Simulation summary

When PbTiO3 (P4mm) is measured, the Young's modulus is 81 GPa (298 K). Calculations on cubic PTO (space group Pm-3m) with r2SCAN+rVV10 yield a shear modulus of 106 GPa and a Young's modulus of 270 GPa.
Calculations on the thulium gallium silicide Tm2GaSi (space group P21/m) with r2SCAN meta-GGA yield a shear modulus of 65 GPa and a Young's modulus of 156 GPa.